With r2SCAN+D3(BJ)-ATM, we obtain for neutral interstitial strontium in Sr2MgAu3Al4 in P-4m2 (30-atom cell, μ_i = μ_i(pure element)) a defect formation enthalpy ΔH_f of 2.76 eV.

With r2SCAN meta-GGA, we obtain for F substituting for O (site 4 of 6) in ZrW2O8 in Pmn21 (1 in 32) a substitution energy of -0.02 eV.